Calculated properties

Task: estimate the DFT (r2SCAN) result for Hf3N2O3 (Cmcm).
Answer: volume 13.9 Å³/atom

Q: What does DFT (PBEsol) give for orthorhombic Ga2AlInP4 (Amm2)?
A: The volume is 21.5 Å³/atom.

Q: What does DFT (r2SCAN) give for BaSrTa2N2Se4 (I4mm)?
A: The volume is 22.5 Å³/atom.

Q: What does DFT (PBEsol) give for tetragonal ZnVGe (P4/nmm)?
A: The volume is 14.6 Å³/atom.

Task: estimate the Stillinger-Weber (force field) result for Zn4SSeTe2 (P-42m).
Answer: volume 24.9 Å³/atom

Q: What does MACE-MPA-0 (machine-learned potential) give for tetragonal Na2HgTe2 (I4/mmm)?
A: The volume is 37.2 Å³/atom.

Q: What does DFT-LDA give for tetragonal La3ZnIn2 (P4/mmm) (+1.5% equibiaxial strain in (001))?
A: The volume is 27.3 Å³/atom.

Task: estimate the SOGGA11 result for orthorhombic Ta2TiW3 (Cmmm).
Answer: volume 16.9 Å³/atom